amorphous In52Si28W20 oxide; r²SCAN+rVV10 (remark: a learned potential made the glass); minimum thermal conductivity κ_min at 300 K from the Cahill model: 0.77 W m-1 K-1; high-temperature minimum thermal conductivity (Cahill model): 0.83 W m-1 K-1; longitudinal sound speed cL: 4.14 km s⁻¹; transverse speed of sound: 2.21 km s⁻¹
melt-quenched amorphous Si–Al–O–N (25.3 at.% Si, 10.3 at.% Al, 61.2 at.% O and 3.2 at.% N); r²SCAN+rVV10 (remark: a learned potential made the glass); mass density (ρ): 2.457 g/cm³; Young's modulus: 83.705 GPa; average coordination number of the cations: 4.019; average nearest-neighbor bond length: 1.668 Å; energy of formation ΔEf: -2.887 eV atom⁻¹